Simulation summary

| Crystal | Functional | Remark | ΔE_sub of Sb relative to the most stable Sb state there [eV] | Excess energy of the Sb_Cu–V_Cu defect complex over the most favorable Sb state there [eV] |
|---|---|---|---|---|
| Sb diffusion in fcc Cu (bulk) | RPBE | the same calculation in r2SCAN missed its lab check | 0.00 | 0.65 |